DFT results

the gas-phase reaction AlH2(CH3CH(CH3)O) → AlH3 + CH3C(CH3)O was studied in RPBE//PBE0-D3(BJ) (remark: the same calculation in ωB97M-V missed its lab check), where its molar reaction enthalpy at 298 K equals 145.8 kJ/mol.
Within PBE0-D3(BJ)//ωB97X-D3(BJ), the gas-phase addition pathway from RuO4 + H2 to RuH(O)3(OH) (remark: not checked against measurements; a species has a lower, rearranged form) is found to have a ΔH of reaction at 298 K of 42.3 kJ/mol.
Within CCSD(T)//ωB97X-D3(BJ), the gas-phase oxidative addition CoCl2 + H2 → CoH2Cl2 (remark: the same calculation in ωB97M-V missed its lab check on transition metals' reaction enthalpies; a species has a lower, rearranged form; a species is a high-lying doublet, not what would really form) is found to have a ΔH of reaction at 298 K of 152.5 kJ/mol.
the gas-phase reaction WO2HBr → WO2 + HBr was studied in r2SCAN-D4//PBE0-D3(BJ) (remark: not checked against measurements), where its enthalpy change of the reaction at 298 K equals 385.0 kJ/mol.